Calculated properties

| compound | space group | method | reflectance (450 nm) [%] | reflectance (550 nm) [%] | reflectance (633 nm) [%] | reflectance (650 nm) [%] |
|---|---|---|---|---|---|---|
| LiLaGe | P-62m | DFT-r2SCAN | 53 | 52 | 53 | 52 |
| CaMnNiP2 | I-4m2 | DFT-r2SCAN | 39 | 39 | 41 | 42 |